Relaxed structures from a DFT study of an adlayer of acac on Pt(111)

They can include metastable forms and reference structures, such as a clean host or a free molecule. Learned potentials proposed many of the starting structures, and made any amorphous part.

A slab (C25H35O10Pt100), relaxed in rev-vdW-DF2 with the first 50 atoms held:
170
Lattice="13.9799 0 0 -6.99 12.107 0 0 0 27.5" pbc="T T F"
Pt 0 0 6
Pt 2.796 0 6
Pt 5.592 0 6
Pt 8.388 0 6
Pt 11.184 0 6
Pt -1.398 2.421 6
Pt 1.398 2.421 6
Pt 4.194 2.421 6
Pt 6.99 2.421 6
Pt 9.786 2.421 6
Pt -2.796 4.843 6
Pt 0 4.843 6
Pt 2.796 4.843 6
Pt 5.592 4.843 6
Pt 8.388 4.843 6
Pt -4.194 7.264 6
Pt -1.398 7.264 6
Pt 1.398 7.264 6
Pt 4.194 7.264 6
Pt 6.99 7.264 6
Pt -5.592 9.686 6
Pt -2.796 9.686 6
Pt 0 9.686 6
Pt 2.796 9.686 6
Pt 5.592 9.686 6
Pt 0 1.614 8.283
Pt 2.796 1.614 8.283
Pt 5.592 1.614 8.283
Pt 8.388 1.614 8.283
Pt 11.184 1.614 8.283
Pt -1.398 4.036 8.283
Pt 1.398 4.036 8.283
Pt 4.194 4.036 8.283
Pt 6.99 4.036 8.283
Pt 9.786 4.036 8.283
Pt -2.796 6.457 8.283
Pt 0 6.457 8.283
Pt 2.796 6.457 8.283
Pt 5.592 6.457 8.283
Pt 8.388 6.457 8.283
Pt -4.194 8.878 8.283
Pt -1.398 8.878 8.283
Pt 1.398 8.878 8.283
Pt 4.194 8.878 8.283
Pt 6.99 8.878 8.283
Pt -5.592 11.3 8.283
Pt -2.796 11.3 8.283
Pt 0 11.3 8.283
Pt 2.796 11.3 8.283
Pt 5.592 11.3 8.283
Pt 6.988 0.802 10.531
Pt 0.003 3.24 10.512
Pt 8.397 3.226 10.512
Pt 1.425 5.649 10.53
Pt 6.985 5.646 10.529
Pt 0.005 8.072 10.506
Pt 5.583 8.097 10.547
Pt 8.409 8.07 10.528
Pt -1.404 10.505 10.545
Pt 1.422 10.502 10.537
Pt 1.399 0.795 10.563
Pt 4.199 0.833 10.58
Pt 9.826 0.823 10.572
Pt 12.58 0.825 10.562
Pt 2.822 3.242 10.551
Pt 5.589 3.24 10.556
Pt 11.185 3.273 10.551
Pt -1.412 5.664 10.556
Pt 4.206 5.677 10.585
Pt 9.805 5.667 10.553
Pt -2.802 8.097 10.576
Pt 2.818 8.097 10.557
Pt -4.171 10.512 10.555
Pt 4.201 10.534 10.609
Pt 6.98 10.507 10.559
Pt 8.403 0.057 12.82
Pt -1.391 2.51 12.808
Pt 1.38 2.491 12.789
Pt 7.038 2.462 12.81
Pt 9.783 2.488 12.828
Pt 0.018 4.892 12.8
Pt 8.393 4.863 12.794
Pt -1.353 7.311 12.819
Pt 1.382 7.3 12.804
Pt 7.025 7.29 12.783
Pt -5.586 9.702 12.788
Pt 0.033 9.708 12.791
Pt -0.001 0.068 12.867
Pt 2.803 0.061 12.86
Pt 5.643 0.053 12.86
Pt 4.211 2.487 12.911
Pt 2.785 4.901 12.875
Pt 5.629 4.908 12.867
Pt -4.174 7.301 12.884
Pt 4.194 7.318 12.917
Pt -2.769 9.717 12.911
Pt 5.614 9.728 12.865
Pt 2.789 9.759 12.872
Pt 11.185 0.122 13.017
Pt -2.779 4.9 12.967
O 13.85 0.138 15.011
C 4.268 2.606 15.027
C 4.192 7.462 15.049
C -2.762 9.877 15.038
C 11.418 0.05 15.108
O 5.708 4.545 15.145
C 10.977 4.978 15.062
O 9.572 6.939 15.098
O 2.702 9.359 15.148
O 5.663 9.379 15.122
O -4.192 11.822 15.057
O -1.278 11.779 15.085
O 2.722 4.455 15.197
H 8.505 0.05 15.258
H 4.208 11.08 15.258
H 4.299 1.57 15.383
C 5.516 3.327 15.393
H 10.876 3.934 15.381
H 4.205 6.432 15.418
C 2.928 8.151 15.418
H -2.774 8.856 15.434
C -3.996 10.622 15.386
C -1.525 10.593 15.426
C 3.041 3.29 15.514
C 9.824 5.783 15.514
C 5.411 8.195 15.46
H -0.844 3.551 15.557
C -1.716 5.546 15.628
C 12.792 0.216 15.663
O -1.537 6.745 15.84
C 10.399 0.872 15.862
H 0.322 4.893 15.852
H 7.346 7.448 15.931
H 0.921 7.517 15.883
H 1.807 1.626 16.015
H 7.538 2.912 15.995
H 0.437 9.945 15.973
H 7.976 10.241 16.041
H 6.424 1.503 16.105
C -0.691 4.521 16.052
C 9.092 0.208 16.189
C 6.518 2.586 16.235
O 10.652 2.011 16.26
H 7.965 5.11 16.299
C 1.942 7.407 16.279
H -4.859 8.875 16.314
C -4.978 9.964 16.316
H 2.189 6.345 16.363
C 6.36 7.526 16.415
C -0.582 9.924 16.387
C 2.216 2.523 16.512
H -0.875 8.89 16.602
H 2.276 11.312 16.607
C 8.998 5.252 16.655
H 6.021 6.528 16.712
H 8.516 0.832 16.879
H 1.404 3.142 16.907
H 9.387 4.299 17.035
C 12.955 0.393 17.149
H -0.806 4.384 17.144
H 2.857 2.16 17.332
H 6.32 2.831 17.297
H 1.954 7.867 17.284
H 6.481 8.17 17.302
H -4.777 10.338 17.338
H -0.569 10.513 17.322
H -0.01 0.105 17.448
H 12.783 1.452 17.393
H 8.968 6.003 17.461
H 5.216 11.915 17.703

A slab (C25H35O10Pt100), relaxed in rev-vdW-DF2 with the first 50 atoms held:
170
Lattice="13.9799 0 0 -6.99 12.107 0 0 0 27.5" pbc="T T F"
Pt 0 0 6
Pt 2.796 0 6
Pt 5.592 0 6
Pt 8.388 0 6
Pt 11.184 0 6
Pt -1.398 2.421 6
Pt 1.398 2.421 6
Pt 4.194 2.421 6
Pt 6.99 2.421 6
Pt 9.786 2.421 6
Pt -2.796 4.843 6
Pt 0 4.843 6
Pt 2.796 4.843 6
Pt 5.592 4.843 6
Pt 8.388 4.843 6
Pt -4.194 7.264 6
Pt -1.398 7.264 6
Pt 1.398 7.264 6
Pt 4.194 7.264 6
Pt 6.99 7.264 6
Pt -5.592 9.686 6
Pt -2.796 9.686 6
Pt 0 9.686 6
Pt 2.796 9.686 6
Pt 5.592 9.686 6
Pt 0 1.614 8.283
Pt 2.796 1.614 8.283
Pt 5.592 1.614 8.283
Pt 8.388 1.614 8.283
Pt 11.184 1.614 8.283
Pt -1.398 4.036 8.283
Pt 1.398 4.036 8.283
Pt 4.194 4.036 8.283
Pt 6.99 4.036 8.283
Pt 9.786 4.036 8.283
Pt -2.796 6.457 8.283
Pt 0 6.457 8.283
Pt 2.796 6.457 8.283
Pt 5.592 6.457 8.283
Pt 8.388 6.457 8.283
Pt -4.194 8.878 8.283
Pt -1.398 8.878 8.283
Pt 1.398 8.878 8.283
Pt 4.194 8.878 8.283
Pt 6.99 8.878 8.283
Pt -5.592 11.3 8.283
Pt -2.796 11.3 8.283
Pt 0 11.3 8.283
Pt 2.796 11.3 8.283
Pt 5.592 11.3 8.283
Pt 6.988 0.816 10.515
Pt 9.807 0.818 10.549
Pt 8.402 3.224 10.532
Pt 6.993 5.641 10.511
Pt 1.409 5.66 10.512
Pt -0.014 8.072 10.538
Pt 8.41 8.065 10.529
Pt 1.407 10.492 10.503
Pt 6.99 10.483 10.527
Pt 1.421 0.819 10.56
Pt 4.183 0.842 10.604
Pt 12.572 0.821 10.552
Pt 0.012 3.212 10.564
Pt 2.807 3.244 10.569
Pt 5.56 3.232 10.567
Pt 11.193 3.255 10.578
Pt -1.411 5.667 10.551
Pt 4.207 5.689 10.551
Pt 9.803 5.667 10.559
Pt -2.79 8.107 10.609
Pt 2.825 8.083 10.556
Pt 5.59 8.08 10.551
Pt -4.167 10.514 10.552
Pt -1.409 10.509 10.565
Pt 4.22 10.514 10.574
Pt 0.024 0.006 12.774
Pt 8.371 0.022 12.796
Pt 5.64 0.06 12.824
Pt 6.992 2.456 12.814
Pt 0.04 4.9 12.785
Pt 2.815 4.914 12.806
Pt 5.616 4.886 12.82
Pt 8.361 4.874 12.81
Pt 1.406 7.305 12.798
Pt 7.018 7.271 12.793
Pt -5.588 9.703 12.783
Pt 0.047 9.728 12.813
Pt 2.778 9.725 12.811
Pt 2.829 0.027 12.889
Pt 11.177 0.024 12.906
Pt -1.386 2.474 12.861
Pt 1.42 2.475 12.87
Pt 9.758 2.471 12.856
Pt -2.797 4.902 12.909
Pt -4.196 7.333 12.872
Pt -1.364 7.32 12.889
Pt 5.601 9.712 12.877
Pt 4.218 2.509 13.033
Pt 4.205 7.305 12.963
Pt -2.74 9.767 12.987
C 11.146 0.177 15.029
O 1.546 2.516 15.016
C -2.847 5.014 15.025
O 9.655 2.073 15.087
O 12.579 2.121 15.065
C 3.982 2.416 15.116
C 4.459 7.383 15.05
O 5.837 9.366 15.064
C -2.855 9.888 15.089
O -4.45 11.711 15.108
O -1.269 6.838 15.167
O 9.712 6.968 15.169
H 4.255 1.355 15.305
H 6.877 2.523 15.269
H 0.168 9.549 15.27
C 9.889 0.874 15.392
C 12.372 0.922 15.39
H 11.093 3.979 15.381
C 9.896 5.748 15.409
H 4.587 6.342 15.372
H -2.89 8.835 15.401
H 4.169 11.26 15.421
C -1.609 5.683 15.501
H 2.319 5.916 15.549
C 5.592 8.216 15.501
C 3.167 7.923 15.637
C -4.07 10.611 15.555
C 2.604 2.544 15.671
C -1.657 10.557 15.754
C 4.96 3.298 15.863
H 1.14 7.245 15.866
O 2.976 9.115 15.867
H 7.896 0.397 16.045
H -0.389 4.016 16.021
H 7.879 5.351 16.03
H 8.973 3.925 16.104
C 2.158 6.879 16.054
C -0.501 9.679 16.147
O -1.658 11.753 16.051
H 0.369 0.649 16.172
C 6.295 2.703 16.198
H 6.342 11.266 16.151
C 8.935 0.153 16.3
C 13.341 0.244 16.316
O 4.644 4.423 16.255
C 8.896 5.008 16.252
H 7.425 7.509 16.292
H 2.106 11.176 16.27
H -0.826 8.673 16.437
C -0.793 4.92 16.508
H -4.961 8.973 16.581
H 6.158 1.718 16.666
C 6.41 7.726 16.663
C -4.745 10.035 16.765
H 6.854 3.38 16.852
H 0.024 5.536 16.899
H 0.076 10.166 16.942
H -5.658 10.583 17.017
H 2.282 6.729 17.143
H 5.989 6.816 17.11
C 2.452 2.629 17.167
H 9.12 0.504 17.334
H -1.437 4.569 17.33
H 9.112 5.231 17.315
H 13.015 0.434 17.356
H 6.496 8.524 17.416
H 1.433 2.348 17.458
H 2.651 3.667 17.476
H -4.038 10.078 17.612
H 3.191 1.989 17.672

A slab (C25H35O10Pt100), relaxed in rev-vdW-DF2 with the first 50 atoms held:
170
Lattice="13.9799 0 0 -6.99 12.107 0 0 0 27.5" pbc="T T F"
Pt 0 0 6
Pt 2.796 0 6
Pt 5.592 0 6
Pt 8.388 0 6
Pt 11.184 0 6
Pt -1.398 2.421 6
Pt 1.398 2.421 6
Pt 4.194 2.421 6
Pt 6.99 2.421 6
Pt 9.786 2.421 6
Pt -2.796 4.843 6
Pt 0 4.843 6
Pt 2.796 4.843 6
Pt 5.592 4.843 6
Pt 8.388 4.843 6
Pt -4.194 7.264 6
Pt -1.398 7.264 6
Pt 1.398 7.264 6
Pt 4.194 7.264 6
Pt 6.99 7.264 6
Pt -5.592 9.686 6
Pt -2.796 9.686 6
Pt 0 9.686 6
Pt 2.796 9.686 6
Pt 5.592 9.686 6
Pt 0 1.614 8.283
Pt 2.796 1.614 8.283
Pt 5.592 1.614 8.283
Pt 8.388 1.614 8.283
Pt 11.184 1.614 8.283
Pt -1.398 4.036 8.283
Pt 1.398 4.036 8.283
Pt 4.194 4.036 8.283
Pt 6.99 4.036 8.283
Pt 9.786 4.036 8.283
Pt -2.796 6.457 8.283
Pt 0 6.457 8.283
Pt 2.796 6.457 8.283
Pt 5.592 6.457 8.283
Pt 8.388 6.457 8.283
Pt -4.194 8.878 8.283
Pt -1.398 8.878 8.283
Pt 1.398 8.878 8.283
Pt 4.194 8.878 8.283
Pt 6.99 8.878 8.283
Pt -5.592 11.3 8.283
Pt -2.796 11.3 8.283
Pt 0 11.3 8.283
Pt 2.796 11.3 8.283
Pt 5.592 11.3 8.283
Pt 6.976 0.816 10.538
Pt 9.805 0.822 10.547
Pt 8.402 3.225 10.531
Pt 6.992 5.647 10.512
Pt 1.405 5.662 10.512
Pt -0.015 8.071 10.53
Pt 8.404 8.069 10.53
Pt -4.174 10.52 10.549
Pt 1.405 10.495 10.505
Pt 6.982 10.491 10.527
Pt 1.421 0.822 10.559
Pt 4.201 0.848 10.61
Pt 12.57 0.826 10.552
Pt 0.011 3.215 10.565
Pt 2.807 3.247 10.565
Pt 5.561 3.245 10.568
Pt 11.192 3.255 10.58
Pt -1.413 5.662 10.55
Pt 4.205 5.695 10.551
Pt 9.8 5.663 10.557
Pt -2.794 8.099 10.584
Pt 2.821 8.087 10.557
Pt 5.585 8.087 10.552
Pt -1.41 10.517 10.556
Pt 4.215 10.519 10.577
Pt 0.011 0.018 12.785
Pt 8.371 0.023 12.788
Pt 6.992 2.479 12.814
Pt 0.034 4.913 12.791
Pt 2.805 4.934 12.806
Pt 5.613 4.908 12.825
Pt 8.357 4.885 12.811
Pt 1.398 7.315 12.801
Pt 7.002 7.284 12.797
Pt -5.609 9.714 12.786
Pt 0.033 9.721 12.802
Pt 2.768 9.735 12.816
Pt 2.792 0.046 12.866
Pt 11.174 0.032 12.912
Pt 5.616 0.074 12.877
Pt -1.391 2.485 12.864
Pt 1.412 2.492 12.871
Pt 9.752 2.476 12.859
Pt -2.798 4.91 12.913
Pt -4.213 7.33 12.866
Pt -1.368 7.323 12.876
Pt -2.783 9.739 12.917
Pt 5.591 9.723 12.886
Pt 4.206 2.544 13.017
Pt 4.193 7.321 12.966
C 11.167 0.192 15.04
O 1.547 2.559 15.014
C -2.852 5.028 15.029
C -2.774 9.883 15.049
O 9.684 2.094 15.086
O 12.598 2.136 15.059
C 3.979 2.472 15.108
C 4.417 7.401 15.061
O 5.824 9.361 15.095
O -4.242 11.802 15.129
O -1.281 11.778 15.14
O -1.306 6.877 15.199
O 9.689 6.968 15.15
H 4.199 1.395 15.257
H 6.892 2.468 15.258
C 9.93 0.908 15.428
C 12.401 0.936 15.386
H 11.096 3.992 15.385
C 9.88 5.751 15.398
H 4.517 6.357 15.382
H -2.787 8.853 15.418
C -1.51 10.57 15.414
H 4.188 11.277 15.435
C -1.625 5.712 15.516
C 5.57 8.205 15.513
C -3.993 10.617 15.463
H 2.259 5.974 15.559
C 3.131 7.971 15.627
C 2.606 2.637 15.665
H 1.091 7.317 15.843
O 2.953 9.169 15.842
C 4.999 3.293 15.861
H 0.497 9.939 15.887
H 8.05 9.871 15.929
H 7.97 0.254 15.97
H 0.431 0.547 16.033
H -0.393 4.046 16.019
H 7.858 5.336 16.001
C 2.104 6.946 16.05
H 8.97 3.925 16.105
C 6.305 2.627 16.188
C 8.878 5.008 16.239
C 13.384 0.277 16.315
O 4.748 4.432 16.258
H 7.428 7.535 16.302
C -0.525 9.83 16.28
H 6.27 11.296 16.319
C 8.987 0.24 16.39
H -0.773 8.767 16.365
C -4.943 9.945 16.415
C -0.801 4.945 16.514
H 6.13 1.625 16.606
H 2.293 11.316 16.611
C 6.394 7.676 16.656
H -4.607 8.945 16.706
H 6.882 3.25 16.879
H 0.011 5.563 16.91
H 6.005 6.723 17.036
H 2.212 6.814 17.143
C 2.445 2.812 17.152
H 13.191 0.658 17.336
H 8.965 0.834 17.32
H -1.442 4.582 17.335
H 9.078 5.249 17.301
H -0.541 10.291 17.284
H -5.064 10.585 17.304
H 2.619 3.871 17.397
H 1.43 2.525 17.452
H 6.422 8.427 17.461
H 3.194 2.225 17.704

A slab (C25H35O10Pt100), relaxed in rev-vdW-DF2 with the first 50 atoms held:
170
Lattice="13.9799 0 0 -6.99 12.107 0 0 0 27.5" pbc="T T F"
Pt 0 0 6
Pt 2.796 0 6
Pt 5.592 0 6
Pt 8.388 0 6
Pt 11.184 0 6
Pt -1.398 2.421 6
Pt 1.398 2.421 6
Pt 4.194 2.421 6
Pt 6.99 2.421 6
Pt 9.786 2.421 6
Pt -2.796 4.843 6
Pt 0 4.843 6
Pt 2.796 4.843 6
Pt 5.592 4.843 6
Pt 8.388 4.843 6
Pt -4.194 7.264 6
Pt -1.398 7.264 6
Pt 1.398 7.264 6
Pt 4.194 7.264 6
Pt 6.99 7.264 6
Pt -5.592 9.686 6
Pt -2.796 9.686 6
Pt 0 9.686 6
Pt 2.796 9.686 6
Pt 5.592 9.686 6
Pt 0 1.614 8.283
Pt 2.796 1.614 8.283
Pt 5.592 1.614 8.283
Pt 8.388 1.614 8.283
Pt 11.184 1.614 8.283
Pt -1.398 4.036 8.283
Pt 1.398 4.036 8.283
Pt 4.194 4.036 8.283
Pt 6.99 4.036 8.283
Pt 9.786 4.036 8.283
Pt -2.796 6.457 8.283
Pt 0 6.457 8.283
Pt 2.796 6.457 8.283
Pt 5.592 6.457 8.283
Pt 8.388 6.457 8.283
Pt -4.194 8.878 8.283
Pt -1.398 8.878 8.283
Pt 1.398 8.878 8.283
Pt 4.194 8.878 8.283
Pt 6.99 8.878 8.283
Pt -5.592 11.3 8.283
Pt -2.796 11.3 8.283
Pt 0 11.3 8.283
Pt 2.796 11.3 8.283
Pt 5.592 11.3 8.283
Pt 6.99 0.81 10.51
Pt 8.408 3.223 10.53
Pt 6.997 5.636 10.508
Pt 1.403 5.656 10.515
Pt 0 8.073 10.509
Pt 8.41 8.056 10.534
Pt 1.412 10.494 10.502
Pt 6.99 10.48 10.527
Pt 1.419 0.817 10.56
Pt 4.182 0.839 10.597
Pt 9.809 0.824 10.553
Pt 12.57 0.826 10.556
Pt 0.013 3.214 10.58
Pt 2.805 3.243 10.571
Pt 5.559 3.23 10.556
Pt 11.192 3.263 10.604
Pt -1.41 5.656 10.559
Pt 4.202 5.687 10.55
Pt 9.814 5.66 10.571
Pt -2.812 8.102 10.601
Pt 2.824 8.082 10.56
Pt 5.589 8.077 10.551
Pt -4.172 10.512 10.555
Pt -1.413 10.499 10.552
Pt 4.223 10.518 10.578
Pt 5.634 0.043 12.806
Pt 8.369 0.013 12.797
Pt 6.996 2.444 12.789
Pt 0.039 4.921 12.816
Pt 2.811 4.909 12.808
Pt 5.613 4.878 12.809
Pt 8.371 4.864 12.803
Pt -1.348 7.321 12.823
Pt 1.399 7.307 12.809
Pt 7.018 7.257 12.785
Pt -5.589 9.684 12.783
Pt 0.041 9.714 12.792
Pt 2.777 9.722 12.812
Pt -6.968 12.105 12.77
Pt 2.825 0.005 12.886
Pt 11.163 0.024 12.917
Pt -1.389 2.475 12.873
Pt 1.413 2.477 12.876
Pt 9.769 2.48 12.873
Pt -4.176 7.305 12.909
Pt 5.595 9.706 12.879
Pt 4.214 2.49 13.012
Pt -2.756 4.938 12.992
Pt 4.194 7.3 12.958
Pt -2.742 9.734 12.982
C 11.043 0.18 15.037
O 1.573 2.426 15.021
C 4.41 7.383 15.046
O 9.605 2.123 15.076
O 12.543 2.075 15.058
C 4.014 2.38 15.098
C -2.867 5.002 15.088
O 5.84 9.325 15.06
C -2.798 9.888 15.087
O -4.399 11.699 15.113
O 9.525 6.831 15.19
H 4.418 1.367 15.313
H 6.678 2.217 15.294
C 12.312 0.876 15.367
H 11.074 3.943 15.374
H -0.145 4.138 15.43
H 4.504 6.34 15.375
H -0.435 8.729 15.419
H -2.79 8.842 15.431
H 4.033 11.267 15.435
C 9.846 0.947 15.456
H 2.15 6.049 15.505
C 5.579 8.172 15.479
C 9.913 5.721 15.601
C -4.009 10.6 15.561
C -1.557 10.578 15.633
C 2.635 2.394 15.668
H 6.975 3.935 15.729
C 3.142 7.97 15.655
C 4.901 3.396 15.77
C -1.659 5.642 15.775
O 2.976 9.172 15.841
H 0.56 10.193 15.756
C 6.358 3.052 15.937
O -1.528 11.775 15.928
H 0.331 0.524 16.045
O -1.609 6.841 16.029
C -0.389 9.684 15.953
C 2.155 6.942 16.148
H 7.404 7.34 16.136
H 6.25 11.179 16.096
C 13.297 0.158 16.244
H 1.151 7.372 16.231
H 7.908 0.45 16.253
O 4.448 4.433 16.263
C -0.592 4.697 16.267
C 8.97 0.36 16.529
H -4.971 8.963 16.511
H 9.066 4.045 16.623
C 6.434 7.62 16.583
C -4.702 10.003 16.749
H 2.226 11.418 16.73
C 9.28 5.107 16.82
H 0.179 5.26 16.805
H -1.043 3.938 16.925
H 6.508 2.758 16.992
H 5.983 6.735 17.049
H -0.436 9.46 17.036
H -5.591 10.579 17.028
H 8.37 5.635 17.124
H 2.494 6.617 17.149
C 2.508 2.312 17.164
H 13.033 0.375 17.297
H 6.629 8.403 17.332
H 1.484 2.042 17.445
H 9.117 0.949 17.452
H 3.227 1.582 17.567
H 2.761 3.297 17.585
H 10.013 5.141 17.645
H -3.994 9.961 17.595

A slab (C30H42O12Pt100), relaxed in rev-vdW-DF2 with the first 50 atoms held:
184
Lattice="13.9799 0 0 -6.99 12.107 0 0 0 27.5" pbc="T T F"
Pt 0 0 6
Pt 2.796 0 6
Pt 5.592 0 6
Pt 8.388 0 6
Pt 11.184 0 6
Pt -1.398 2.421 6
Pt 1.398 2.421 6
Pt 4.194 2.421 6
Pt 6.99 2.421 6
Pt 9.786 2.421 6
Pt -2.796 4.843 6
Pt 0 4.843 6
Pt 2.796 4.843 6
Pt 5.592 4.843 6
Pt 8.388 4.843 6
Pt -4.194 7.264 6
Pt -1.398 7.264 6
Pt 1.398 7.264 6
Pt 4.194 7.264 6
Pt 6.99 7.264 6
Pt -5.592 9.686 6
Pt -2.796 9.686 6
Pt 0 9.686 6
Pt 2.796 9.686 6
Pt 5.592 9.686 6
Pt 0 1.614 8.283
Pt 2.796 1.614 8.283
Pt 5.592 1.614 8.283
Pt 8.388 1.614 8.283
Pt 11.184 1.614 8.283
Pt -1.398 4.036 8.283
Pt 1.398 4.036 8.283
Pt 4.194 4.036 8.283
Pt 6.99 4.036 8.283
Pt 9.786 4.036 8.283
Pt -2.796 6.457 8.283
Pt 0 6.457 8.283
Pt 2.796 6.457 8.283
Pt 5.592 6.457 8.283
Pt 8.388 6.457 8.283
Pt -4.194 8.878 8.283
Pt -1.398 8.878 8.283
Pt 1.398 8.878 8.283
Pt 4.194 8.878 8.283
Pt 6.99 8.878 8.283
Pt -5.592 11.3 8.283
Pt -2.796 11.3 8.283
Pt 0 11.3 8.283
Pt 2.796 11.3 8.283
Pt 5.592 11.3 8.283
Pt -0.034 3.243 10.533
Pt 2.81 3.251 10.525
Pt 5.607 3.255 10.537
Pt 1.443 5.649 10.55
Pt -1.416 5.67 10.548
Pt 7.003 5.653 10.523
Pt 9.804 5.664 10.549
Pt -0.007 8.074 10.52
Pt 5.577 8.096 10.535
Pt 8.404 8.079 10.511
Pt -4.178 10.515 10.548
Pt -1.412 10.527 10.546
Pt 1.393 10.519 10.497
Pt 6.971 10.516 10.539
Pt 1.376 0.797 10.57
Pt 4.181 0.842 10.562
Pt 6.973 0.849 10.561
Pt 9.806 0.836 10.55
Pt 12.565 0.859 10.588
Pt 8.4 3.206 10.602
Pt 4.237 5.677 10.627
Pt -2.783 8.104 10.584
Pt 2.819 8.081 10.55
Pt 4.202 10.533 10.557
Pt 11.179 3.268 10.651
Pt 5.622 0.079 12.843
Pt 8.364 0.051 12.796
Pt 1.392 2.51 12.763
Pt 4.171 2.494 12.832
Pt 0.017 4.926 12.785
Pt 8.406 4.916 12.798
Pt 1.377 7.342 12.801
Pt 7.004 7.334 12.777
Pt -5.619 9.734 12.777
Pt 5.562 9.722 12.845
Pt 0.02 9.756 12.793
Pt 2.742 9.751 12.793
Pt 2.762 0.083 12.861
Pt 11.146 0.051 12.902
Pt 13.937 0.056 12.87
Pt 9.717 2.467 12.932
Pt 2.79 4.916 12.89
Pt 5.633 4.977 12.874
Pt -4.225 7.367 12.851
Pt -1.389 7.362 12.852
Pt -2.812 9.78 12.919
Pt -1.372 2.538 12.964
Pt 6.907 2.52 13.019
Pt -2.803 4.954 12.982
Pt 4.145 7.372 12.978
C 4.549 2.661 14.848
C 6.007 3.161 14.933
O 6.083 4.512 14.883
H 1.008 2.189 15.014
O -1.234 7.148 14.988
C -2.833 9.984 15.048
C 4.169 12.009 14.951
O 6.617 12.007 15.023
O 12.427 2.53 15.081
O 3.047 4.558 15.073
C -2.757 5.262 15.064
C 4.309 7.464 15.094
O 5.868 9.297 15.083
O -4.249 11.94 15.059
O -1.331 11.864 15.062
O 9.802 1.916 15.154
O 9.624 7.065 15.193
H 3.798 10.982 15.185
H 4.464 1.661 15.296
H 1.586 6.697 15.313
H 4.331 6.406 15.38
C -1.563 10.671 15.388
H 11.316 4.272 15.524
C 9.917 5.883 15.483
C 5.581 8.134 15.452
H -2.867 8.971 15.462
C -4.026 10.767 15.452
C 10.166 0.826 15.62
C 3.701 3.635 15.591
C -1.716 6.178 15.609
C 5.529 11.964 15.619
H 0.993 3.844 15.683
C 3.136 8.132 15.782
H 7.903 2.709 15.873
C 0.711 2.8 15.892
H 8.009 5.043 15.949
C 6.838 2.529 16.031
H 8.026 10.062 16.011
H 6.655 1.449 16.057
C -0.756 2.721 16.089
H -0.619 8.891 16.131
O 3.133 9.317 16.118
H 0.434 10.344 16.116
C 1.997 7.231 16.188
H 7.526 7.67 16.233
C -0.585 9.974 16.289
C 9.017 5.097 16.391
H 6.296 6.38 16.476
C 6.472 7.462 16.457
C -4.96 10.184 16.474
H 8.428 0.225 16.649
H 9.398 4.085 16.566
H 1.218 7.833 16.666
H 1.248 2.479 16.791
C 9.492 0.373 16.895
H 2.361 6.462 16.887
H -4.613 9.217 16.857
H 6.544 2.967 17.004
C 3.729 3.569 17.094
H -0.396 5.442 17.13
C -1.314 6.049 17.051
C 5.587 11.688 17.096
H -0.867 10.182 17.338
H 5.139 10.696 17.271
H -5.072 10.906 17.299
H 2.897 11.54 17.288
H 11.554 2.705 17.4
C -1.341 2.833 17.353
H 4.587 4.176 17.432
H 8.933 5.633 17.352
H 6.63 11.698 17.432
H 3.886 2.542 17.451
H 2.81 3.981 17.532
H -1.095 7.043 17.464
H 6.233 7.878 17.454
H -2.083 5.539 17.646
H 12.011 0.326 17.667
H 9.537 1.171 17.652
C -0.657 3.143 18.576
O 0.538 3.492 18.672
H 11.415 2.966 19.67
C -1.485 3.058 19.855
H -1.156 2.178 20.43
H -1.287 3.941 20.478
